Simulation summary

compound  space group  theory  result
ThPd2H  I4/mmm  r²SCAN+rVV10  cell volume per atom 15.8 Å3/atom
cubic lanthanum copper chloride La₃CuCl₃  Pm3̄m  r2SCAN meta-GGA  heat of formation -1.66 eV atom⁻¹
trigonal palladium silver hydride PdAg₂H₂  P3̄m1  linear response in PBEsol  electron-phonon coupling parameter λel-ph 0.46
CsPtH  Cmcm  r2SCAN meta-GGA  net magnetic moment μ 0.00 μ_B/atom
trigonal Li₂SeCl₆  P3̄1m  the Bethe-Salpeter equation (on r²SCAN's bands)  lowest singlet exciton binding energy from the Bethe–Salpeter equation 0.922 eV; splitting between the lowest singlet and the lowest bright exciton 0.000 meV; energy of the lowest singlet exciton relative to the lowest triplet 1063.3 meV
rhombohedral palladium lead sulfide Pd₃Pb₂S₂  R3̄m  PET-OMAD, Reuss's bound at 300 K (on a structure that the potential relaxed and DFT didn't)  Reuss bulk modulus at 300 K from a machine-learning interatomic potential 61 GPa
perovskite ThTaN₃  -  r²SCAN+rVV10  heat of formation -1.56 eV atom⁻¹
Ca2BN2(N3)  C2/m  r2SCAN meta-GGA  high-frequency dielectric constant 3.30; frequency of the lowest Γ-point optical mode 114 cm⁻¹; highest zone-centre vibrational frequency including the LO shift 2210 cm⁻¹
monoclinic CaPO₃F  C2/m  r2SCAN meta-GGA  theoretical band gap 6.02 eV
tetragonal intermetallic Cu₃Ga₅  I4/mcm  r2SCAN meta-GGA  cell volume per atom 15.0 Å3/atom
trigonal technetium platinum boride Tc₂Pt₂B  P3m1  r²SCANh  net magnetic moment μ 0.11 μ_B/atom
orthorhombic yttrium nickel silicide YNiSi₂  Cmcm  r2SCAN meta-GGA  mean absorption cross section per unit volume of a small sphere in water at wavelengths from 700 to 1350 nm 7.7 μm² per μm³; mean absorption cross section per unit volume of a small sphere in water at wavelengths from 400 to 700 nm 14.9 μm² per μm³